First-principles data

Q: What does PBE give for ZrIn8 in I4/mmm?
A: The DOS within ~0.2 eV of EF is 0.723 states/eV per atom.

Q: What does PBEsol give for PtRhRu2 in P3m1?
A: The lattice parameter a is 2.706 Å, the c lattice constant is 17.49 Å, the mass density is 14.98 g/cc and the mean distance to the closest neighbouring atom is 2.646 Å.

Task: estimate the WC result for NbO6PbSr2 in P4/mmm (same cell size and shape as Sr2TiNbO6).
Answer: theoretical VBM–CBM gap 0.00 eV

Task: estimate the GFN1-xTB (tight binding) result for CuPt-ordered InP0.5As0.5 in R3m (+1% [0001] uniaxial strain) (remark: without LO-TO splitting).
Answer: highest-frequency Γ mode without LO–TO splitting 325 cm-1

Task: estimate the PBE result for TaNb4N5 in R-3m (at 12 GPa).
Answer: lattice parameter a 3.095 Å, c lattice constant 37.68 Å, mass density 9.927 g/cc, mean distance to the closest neighbouring atom 2.177 Å, shortest Ta–X distance (X in the first shell) 2.165 Å and longest Ta bond length in the first coordination shell 2.165 Å

Task: estimate the PBE result for LaYAl2O6 in P4/mmm (at 5 GPa).
Answer: lattice parameter a 3.740 Å, c lattice constant 7.476 Å, mass density 5.999 g/cc, mean distance to the closest neighbouring atom 2.013 Å, shortest La–X distance (X in the first shell) 2.645 Å and longest La bond length in the first coordination shell 2.683 Å

Q: What does PBEsol give for CrHfN3Zr in P3m1?
A: The theoretical VBM–CBM gap is 0.00 eV.

Task: estimate the HSE06@PBE result for B2 ClCs.
Answer: theoretical direct gap Eg,dir 6.640 eV
As measured, it has a band gap of 8.2 eV.